Crystal, System, Functional, Remark, "E_removal (easiest site found, any ligands from the surface) [eV]"
"Ge(110):H, one H on each top Ge atom, after substituting Br for 8.8 H per nm²", "removal of one surface atom as GeBr(g), 1.36 nm² cell", r2SCAN+rVV10, "not checked against measurements; a rebuilt layer, which a real surface needn't reach; an upper bound", 4.01